First-principles data

Task: estimate the r²SCAN+rVV10 result for the HgSb₂ (011̄2) surface in P3̄m1, #164 (remark: perhaps lowered by a distortion).
Answer: specific surface energy 0.45 J/m²